{"formula": "PtCo3Fe3Mn", "sg": "No. 6", "case": "2:2 superlattice", "xc": "DFT (PBEsol)", "mean bond length at the Fe site for 8-fold coordination [Å]": 2.472, "mean bond length at the Co site for 8-fold coordination [Å]": 2.468}
{"formula": "CoFeRu4Sc6", "sg": "No. 47", "case": "1:1 superlattice", "xc": "DFT (PBEsol)", "mean bond length at the Fe site for 8-fold coordination [Å]": 2.745}
{"formula": "FeVMnSi", "sg": "No. 25", "case": "4:4 superlattice", "xc": "DFT (PBEsol)", "remark": "doubtful", "mean bond length at the Fe site for 8-fold coordination [Å]": 2.452}